{"formula": "InMg2PN4", "sg": "Pmn2_1", "case": "indium-on-nitrogen antisite defect (In_N), Wyckoff position 4b at (0.21, 0.82, 0.1)", "xc": "r2SCAN with HSE06 band edges", "remark": "further charges may be stable", "full width at half maximum of the emission band at 300 K for electron capture at charge +3 [eV]": 0.47}
{"formula": "MgAl2O4 spinel", "sg": "Fd-3m", "case": "Mg vacancy", "xc": "HSE", "full width at half maximum of the emission band at 300 K for electron capture at charge -1 [eV]": 0.80}
{"formula": "CuYSe2", "sg": "P2/m", "case": "hydrogen at an interstitial site (H_i)", "xc": "r2SCAN with HSE06 band edges", "remark": "further charges may be stable", "full width at half maximum of the emission band at 300 K for electron capture at charge 0 [eV]": 0.30}
{"formula": "Ga2ZnO4", "sg": "Imma", "case": "vacant oxygen site (Va_O), Wyck. 8h, x/a = 0, y/b = 0.01, z/c = 0.24", "xc": "r2SCAN with HSE06 band edges", "remark": "further charges may be stable", "emission linewidth at 300 K for hole capture by the +1 charge state [eV]": 0.61}